Simulation summary

r2SCAN+rVV10 gives the etch step (*CH2)SiF(CH3)2 + HF(g) + H2O(g) → *CH3 + H2O(g) + SiF2(CH3)2(g) (HF breaking the last Si-C back bond, with H2O as the proton's relay) on α-cristobalite SiO2 cut along the (101) plane and hydroxylated to 4.9 Q³ Si–OH groups per nm² (simulation box with 1.63 nm² in-plane area) (remark: charges from the smooth valence density) a Bader charge on the reacting C in the TS of -1.33 e, a Bader charge on the reacting Si in the TS of 2.95 e, a Bader charge on the reacting F in the TS of -0.88 e and a Bader charge on the reacting O in the TS of -1.26 e.